Computed values

Compound  Symmetry  Case  Theory  Result
hexagonal MoReS$_{4}$  P$\bar{6}$m2, hexagonal  at p = 2 GPa  r²SCAN+rVV10  density of states within about 0.2 eV of the Fermi level 0.501 states/eV per atom
tetragonal V$_{2}$Se$_{5}$  I4/mmm, tetragonal  at p = 2 GPa  PBE  density of states within about 0.2 eV of the Fermi level 0.696 states/eV per atom
γ-TiAl  P4/mmm, tetragonal  -  PBE  density of states within about 0.2 eV of the Fermi level 0.905 states/eV per atom; mean Fermi velocity 3.700 10⁵ m/s
Ti5CN4  Immm  -0.8% uniaxial strain along [001]  PBE  density of states within about 0.2 eV of the Fermi level 0.385 states/eV per atom; energy relative to the unstrained cell 0.942 meV/atom; uniaxial stress, positive in tension -3.688 GPa